DFT results

Formula & System & Theory & Wiberg index W_Ca–F & Ca–OH Wiberg bond index & Lowest Ca–OH2 Wiberg bond index & Highest Wiberg bond index (WBI) between Ca and a coordinated water molecule \\
\hline
aqueous [CaF(OH)(H2O)6] & distorted square antiprismatic, singlet & ωB97M-V/SMD//B3LYP-D4 with no outer waters & 0.06 & 0.06 & 0.04 & 0.06 \\